{"compound": "N_O in amorphous In-Zn oxide (In:Zn = 2:1)", "system": "O site, first shell in the undefected cell: 2 Zn at 1.94, 2.03 Å + 2 In at 2.19, 2.20 Å", "method": "DD-PBE0", "remark": "a learned potential made the glass; not checked against measurements, and a related check on crystals missed; one site in one model", "transition level below conduction band (+1/-1) [eV]": 0.76, "transition level above valence band (+1/-1) [eV]": 1.78}
{"compound": "melt-quenched amorphous InGaZnO4 (quench rate 270 K/ps)", "system": "O atom (neighbours Ga at 1.83 Å (which has 4 O), Ga at 1.87 Å (4 O), In at 2.16 Å (5 O); 2.41 Å from the defect) at an O vacancy (charge +2; the missing O was bonded to 3 In and 1 Ga; nearest metals In at 2.2 Å, In at 2.3 Å, Ga at 2.3 Å, In at 2.7 Å and In at 3.4 Å)", "method": "LAK with a full core hole on r²SCAN geometries", "remark": "such values missed their lab check; a learned potential made the glass; the structure isn't a minimum in HSE06", "shift of the onset of the O K-edge absorption (relative to the same atom without the defect) [eV]": 0.29, "shift of the centroid of the O K-edge absorption (relative to the same atom without the defect) [eV]": -0.16}
{"compound": "(Nb, N) co-substituted perovskite CaTiO3 (1 Nb on Ti sites and 1 N on O sites per 8 formula units)", "system": "lowest-energy configuration found, zero stress, space group P1, pseudocubic axes with a ≤ b ≤ c", "method": "DFT (PBEsol)", "remark": "not checked against measurements; functionals disagree on how polar it is; the cell is polar, so this may be a frozen ferroelectric's response; includes local shifts around the defects", "ionic polarization from formal charges [μC/cm²]": 12.5}
{"compound": "Si–N bond cleavage in the silicon oxynitride cluster model Si(OSiH3)(NH2)2-NHSiH3 by H3PO4 in aqueous solution", "system": "microsolvated by 3 extra waters, 1 mol/L etchant, associative route", "method": "ωB97M-V/SMD//B3LYP-D4", "remark": "this method missed its lab check; probably overstates the barrier, as another protonated group would leave first; ωB97M-V's Si-N barriers are far below those from measured etch rates", "gas-phase electronic part of the Gibbs energy barrier at 25 °C [kJ/mol]": 102.7, "continuum solvation part of the Gibbs energy barrier at 25 °C [kJ/mol]": -62.7, "zero-point part of the Gibbs energy barrier at 25 °C [kJ/mol]": -2.4, "thermal enthalpy part of the Gibbs energy barrier at 25 °C [kJ/mol]": -5.7, "entropic (-TΔS) part of the Gibbs energy barrier at 25 °C [kJ/mol]": 12.4}
{"compound": "aqueous reaction of water with the GeO2 model cluster Ge(OGeH3)(OH)2-OGeH3 that breaks the Ge–O bond", "system": "extra explicit H2O: 3, medium: pure water, mechanism: associative", "method": "r²SCAN-D4/SMD//B3LYP-D4", "remark": "this method missed its lab check", "Gibbs energy barrier at 25 °C (largest rise from the reactants or any minimum reached first) [kJ/mol]": 47.1, "log10 of the Eyring rate per bond in s⁻¹ (25 °C, in pure water)": 4.5}
{"compound": "Pt7Cu", "space_group": "Fm-3m", "method": "DFT (PBEsol)", "remark": "not checked against measurements", "ballistic conductance per area (across the (001) plane) [×10¹⁵ S/m²]": 1.55, "ballistic conductance per area (across the (110) plane) [×10¹⁵ S/m²]": 1.54, "ballistic conductance per area (across the (111) plane) [×10¹⁵ S/m²]": 1.45, "ballistic conductance per area (mean over all planes) [×10¹⁵ S/m²]": 1.54}
{"compound": "gas-phase bond fission of MgH(OH) yielding Mg(OH) + H", "method": "B2GP-PLYP-D3(BJ)//ωB97X-D3(BJ)", "remark": "not checked against measurements", "bond dissociation energy at 0 K [eV]": 2.86}
{"compound": "the gas-phase dissociative electron attachment e⁻ + YOF → YF + O⁻", "method": "r²SCAN-D4//ωB97X-D3(BJ)", "remark": "not checked against measurements", "thermochemical threshold energy at 0 K [eV]": 5.22}
{"compound": "a-In-Zn-O (cation ratio In:Zn = 5:1)", "system": "O atom (bonded to 3 In and 1 Zn; 3.14 Å from the defect) at an O vacancy (charge 0; the missing O was bonded to 4 In; nearest metals In at 2.0 Å, In at 2.1 Å, In at 2.3 Å, In at 2.4 Å and In at 3.5 Å)", "method": "LAK on r²SCAN geometries", "remark": "such values missed their lab check; a learned potential made the glass; it may ionize in a larger cell", "quadrupole coupling C_Q of ¹⁷O [MHz]": 1.95}
{"compound": "wurtzite Ga0.67Sc0.33N(0001) thin-film capacitor with its top and bottom Al(111) electrodes shorted together", "system": "8 cation planes thick, ordered alloy with zigzag chains of the rarer cation, fcc Al strained to fit the film, single domain", "method": "PBEsol with a finer k-mesh on r²SCAN+rVV10 geometries", "remark": "the same calculation in HSE06 missed its lab check; an electrode reconstructed; an interface reacted", "electron barrier (interface that the polarization points away from) [eV]": 1.05, "electron barrier (interface that the polarization points toward) [eV]": 1.22, "hole barrier (interface that the polarization points away from) [eV]": 1.99, "hole barrier (interface that the polarization points toward) [eV]": 1.82}
{"compound": "gas-phase dissociative electron attachment e⁻ + SiCpF2 → SiCpF + F⁻", "method": "r²SCAN-D4//ωB97X-D3(BJ)", "remark": "not checked against measurements", "thermochemical threshold energy at 0 K [eV]": 1.23}
{"compound": "loss of one I atom from adsorbed SiF2I2 to the surface, forming SiF2I* and I*, on Si-terminated NiSi2(111)", "method": "harmonic transition-state theory on optB88-vdW//rev-vdW-DF2", "remark": "the same calculation in rev-vdW-DF2 missed its lab check on barriers", "log10 of the forward rate constant in s⁻¹ (200 °C)": 9.8, "log10 of the forward rate constant in s⁻¹ (300 °C)": 10.3, "log10 of the forward rate constant in s⁻¹ (400 °C)": 10.6, "log10 of the backward rate constant in s⁻¹ (300 °C, per site at unit coverages)": 0.6, "log10 of the reaction probability per collision from the gas (300 °C)": -1.8}
{"compound": "vacuum-separated Hf0.5Zr0.5O2 (001) slab containing 6 cation planes and constructed from the non-centrosymmetric orthorhombic structure (space group Pca2_1)", "system": "polar axis: c, cation order: alternating Hf/Zr planes, substitution: 2 F for one O, substitutions per face: 1 per 26 Å² cell, face labels: by as-cut polarization", "method": "LDA on r²SCAN+rVV10 geometries", "remark": "not checked against measurements; the film left that phase as it relaxed, and what it became depends on the search; rough, as the bare film leaves this phase", "energy change from the bare film (per O replaced by 2 F, taking up HF and giving off H2O, negative if favorable) [eV]": -2.994}
{"compound": "elementary step Ta(CH2)* → Ta* + CH2* on the Si-terminated TaSi2(10-12) slab", "method": "RPBE//rev-vdW-DF2", "remark": "this method puts whole depositions too far uphill; the surface itself rearranges", "reaction energy (each species adsorbed separately) [eV]": 0.53}
{"compound": "TiAl3", "space_group": "I4/mmm", "system": "La on Ti's site", "method": "RPBE on r²SCAN geometries", "remark": "not checked against measurements", "solution energy (against bulk La and bulk Ti) [eV]": 2.39}
{"compound": "Zr3Al", "space_group": "Pm-3m", "system": "Zr on Al's site paired with interstitial Al, lowest such form found", "method": "r²SCAN + dilute-defect thermodynamics", "remark": "not checked against measurements", "effective (Arrhenius) formation energy at 300 °C (stoichiometric crystal) [eV]": 4.19, "effective (Arrhenius) formation energy at 300 °C (0.2 at.% excess Al) [eV]": 4.40, "effective (Arrhenius) formation energy at 300 °C (0.2 at.% excess Zr) [eV]": 3.97}